Simulation summary

At the G0W0 from r2SCAN (with r2SCAN's spin-orbit coupling added) level, tetragonal ScBiO₄ (space group I4₁md) shows a theoretical least direct gap by G0W0 with spin-orbit coupling of 1.72 eV and a theoretical excess of the least direct gap over the band gap by G0W0 with spin-orbit coupling of 0.00 eV. According to G0W0 from r2SCAN (with r2SCAN's spin-orbit coupling added), tetragonal ordered AlAs₀.₅P₀.₅ (space group I4̄2d) has a theoretical least direct gap by G0W0 with spin-orbit coupling of 2.46 eV and a theoretical excess of the least direct gap over the band gap by G0W0 with spin-orbit coupling of 0.00 eV. According to G0W0 from r2SCAN (with r2SCAN's spin-orbit coupling added), orthorhombic CdHgTeSe (space group I2₁2₁2₁) has a theoretical least direct gap by G0W0 with spin-orbit coupling of 0.38 eV and a theoretical excess of the least direct gap over the band gap by G0W0 with spin-orbit coupling of 0.00 eV. At the G0W0 from r2SCAN (with r2SCAN's spin-orbit coupling added) level, tetragonal In₂GeS (space group I4̄2d) shows a theoretical least direct gap by G0W0 with spin-orbit coupling of 0.53 eV and a theoretical excess of the least direct gap over the band gap by G0W0 with spin-orbit coupling of 0.00 eV. At the G0W0 from r2SCAN (with r2SCAN's spin-orbit coupling added) level, CuAu-ordered Ga2AsP (space group P-4m2) shows a theoretical least direct gap by G0W0 with spin-orbit coupling of 2.01 eV and a theoretical excess of the least direct gap over the band gap by G0W0 with spin-orbit coupling of 0.04 eV. According to G0W0 from r2SCAN (with r2SCAN's spin-orbit coupling added), rhombohedral InYSe₂ (space group R3̄m) has a theoretical least direct gap by G0W0 with spin-orbit coupling of 2.52 eV and a theoretical excess of the least direct gap over the band gap by G0W0 with spin-orbit coupling of 0.90 eV. At the G0W0 from r2SCAN (with r2SCAN's spin-orbit coupling added) level, tetragonal HfBa₂S₄ (space group I4/mmm) shows a theoretical least direct gap by G0W0 with spin-orbit coupling of 2.25 eV and a theoretical excess of the least direct gap over the band gap by G0W0 with spin-orbit coupling of 0.17 eV. At the G0W0 from r2SCAN level, monoclinic Mg₂CaF₆ (space group C2/m) shows a theoretical least direct gap by G0W0 with spin-orbit coupling of 12.18 eV and a theoretical excess of the least direct gap over the band gap by G0W0 with spin-orbit coupling of 0.02 eV.